With HSEsol, we obtain for cubic magnesium zinc indium oxide MgZnIn4O8 in No. 216 (remark: doubtful: it includes the strain energy of another functional's geometry) a mixing energy relative to MgIn2O4 and ZnIn2O4 in the Fd-3m structure of -0.864 meV per atom.

With DFT (PBEsol), we obtain for trigonal Ag-Al compound AgAl in No. 156 an a-axis lattice constant of 2.878 Å and a unit-cell parameter c of 18.24 Å.

Calculations on HfSiC2 in P3m1 with r2SCAN meta-GGA yield a calculated maximum bandgap in the neighbourhood of the Fermi energy of 1.224 eV and a calculated energy gap between occupied and unoccupied states of 1.224 eV.

Calculations on a trigonal Sn3SeTe2(10-10) slab in No. 164 (film 15.1 angstroms in thickness) with DFT (PBEsol) yield an IP of 4.3 eV.

With r2SCAN+D3(BJ), we obtain for an atomically thin sheet of monoclinic Sn2S3Se in No. 12 (1 layer thick) an IP of 6.5 eV.

As measured, InN (hexagonal, P63mc) has a density of 6.89 g/cm³. With DFT (PBEsol), we obtain for rock-salt InN in Fm-3m an a-axis lattice constant of 4.648 Å, a density ρ of 8.523 g/cm3, a mean NN distance of 2.324 Å and a closest atom–atom distance of 2.324 Å.

Calculations on a bcc Nb(110) slab (film 9.4 angstroms in thickness) with r2SCAN meta-GGA yield a DOS within ~0.2 eV of EF of 1.292 states/eV per atom.

With DFT (PBE), we obtain for a trigonal scandium aluminum nitride ScAlN2(11-20) slab in No. 156 (film 6.7 angstroms in thickness) a mean NN distance of 1.898 Å, a distance between the top and bottom atomic planes of the slab of 5.240 Å and a closest atom–atom distance of 1.821 Å.

With DFT (PBEsol), we obtain for the (100) surface of FeCoAs2 in Pmn21 (10.2 Å film) (remark: doubtful) a surface energy γ of 1.9 J m⁻².

With DFT-LDA, we obtain for Al3Ga5As8 in Cm a calculated VBM–CBM gap of 1.0 eV.

Calculations on trigonal AlInNAs in No. 156 with LAK yield a calculated VBM–CBM gap of 0.0 eV.

Calculations on orthorhombic Zn4SeTe3 in No. 38 with DFT (PBEsol) (remark: doubtful) yield an average high-frequency dielectric constant of 9.090 and a direction-averaged n(0) of 3.015.

With DFT (PBEsol), we obtain for orthorhombic Sn2SiGeO8 in No. 47 (remark: doubtful) an average high-frequency dielectric constant of 4.426 and a direction-averaged n(0) of 2.104.

Calculations on a hexagonal Ag-Cu-Sn compound AgCu2Sn(11-20) slab in No. 187 (film 8.1 angstroms in thickness) with r2SCAN+D3(BJ) (remark: doubtful: the cells may differ in a second way, such as a distortion that only some of them made, so their differences needn't come from the stated change) yield a work function of 3.8 eV.

Calculations on a neutral Au interstitial in L12 PtAu3 in Pm-3m (32-atom cell) with DFT (PBE) (remark: doubtful) yield a DOS within ~0.4 eV of EF of 0.389 states/eV per atom.

With DFT (PBE), we obtain for neutral interstitial hydrogen in rhombohedral magnesium ruthenium nitride MgRuN2 in No. 160 (28-atom supercell, referenced to the pure elements) an E_f of -0.5 eV.

With PBE+D3(BJ), we obtain for monoclinic lutetium niobium sulfide LuNbS6 in No. 6 a softest optical mode frequency at q = 0 (negative if unstable) of 64.92 1/cm.

Calculations on monoclinic ZrPtS2Se2 in No. 6 with PET-MAD-S 1.6+D3(BJ) (machine-learned potential) yield a volume per atom of 22 Å³ per atom.

Calculations on orthorhombic yttrium hafnium zirconium oxide Y4HfZrO10 in No. 38 with DFT (PBE) yield a volume per atom of 16 Å³ per atom.

Calculations on MnInV2O8 in C2/m with DFT (PBE) yield an effective mass of electrons of 6.90 m_e.

Calculations on zinc-blende SiSn with r2SCAN meta-GGA yield a volume per atom of 27 Å³ per atom.

With DFT (PBEsol), we obtain for monoclinic aluminum tantalum oxide AlTaO4 in No. 12 an average bond length from Ta to its 6 closest atoms of 2.006 Å.

Calculations on monoclinic Pd2GeSi in No. 8 with r2SCAN meta-GGA yield a DOS within ~0.4 eV of EF of 0.246 states/eV per atom.

With DFT (PBE), we obtain for the (110) surface of thortveitite-type Mg2As2O7 in C2/m (5.2 Å film) an E_vac − E_CBM of 4.5 eV.

In experiments on CuZn (Pm-3m), a = 2.94 Å (β', B2, phase below 450 °C) and the density is 8.32 g/cm³ (zhanghengite, calculated from X-ray cell). Calculations on B2 CuZn with DFT (PBE) yield an a-axis lattice constant of 2.959 Å, a density ρ of 8.261 g/cm3, a mean NN distance of 2.563 Å and a closest atom–atom distance of 2.563 Å.

Calculations on a β-NbNO(001) slab (film 7.6 angstroms in thickness) with DFT-LDA (remark: doubtful: it includes the strain energy of another functional's geometry) yield a surface energy γ of 1.9 J m⁻².

With DFT (PBE), we obtain for a neutral nitrogen monovacancy in sinoite (Si2N2O) (30-atom supercell, referenced to the pure elements) (remark: doubtful) an E_f of 5.4 eV.

Calculations on a neutral silver monovacancy in cubic Pt-Ag compound PtAg3 in No. 221 (32-atom supercell, Ag-rich conditions) with MACE-MPA-0 (machine-learned potential) yield an E_f of 1.1 eV.

With DFT (PBE), we obtain for the (11-20) surface of Nb2WCN2 in P3m1 (8.8 Å film) a work function of 4.2 eV.

Calculations on an atomically thin sheet of Sn2SSe with DFT (PBE) (remark: doubtful) yield an IP of 4.3 eV.

With DFT (PBEsol), we obtain for an orthorhombic Si3CSn2(100) slab in No. 44 (film 11.2 angstroms in thickness) a work function of 4.6 eV.

Experimentally, AgCl (Fm-3m) has an electron affinity of 3 eV. Calculations on a rock-salt AgCl(001) slab in No. 225 (film 8.4 angstroms in thickness) with PBE0@PBE yield an E_vac − E_CBM of 3.8 eV.